First-principles data

MgZnO2, Pmc2₁ phase, with 6.25% of Mg replaced by W (1.3 × 10^21 cm^-3) (ordered alloy host, neutral dopants in a periodic supercell, lattice fixed at undoped r2SCAN values, Cs site, without spin-orbit coupling) was studied in LAK on r2SCAN geometries (remark: not checked against measurements; another form is close in energy, and other methods may prefer it), where its first moment of the majority-spin W d-derived conduction-band level, measured from the VBM equals 4.86 eV, its bottom of the W d level in the majority-spin channel of the conduction band, relative to the valence band maximum equals 4.69 eV, its E_top(majority-spin W d, CB) − E_VBM equals 5.22 eV, its occupancy of the W d level in the conduction band, majority spin equals 0.0 % and its W weight of the majority-spin W d level in the conduction band equals 58 %. Within LAK on r2SCAN geometries, rutile GeO2 (P42/mnm) with a 6.25% W fraction on the Ge sublattice (2.2×10²¹ cm⁻³) (periodic neutral dopants, r2SCAN lattice of the undoped material, dopant site symmetry mmm, SOC not included) (remark: not checked against measurements; another form is close in energy, and other methods may prefer it) is found to have a first moment of the majority-spin W d-derived conduction-band level, measured from the VBM of 3.96 eV, a bottom of the W d level in the majority-spin channel of the conduction band, relative to the valence band maximum of 3.91 eV, an E_top(majority-spin W d, CB) − E_VBM of 4.00 eV, an occupancy of the W d level in the conduction band, majority spin of 0.0 % and a W weight of the majority-spin W d level in the conduction band of 78 %.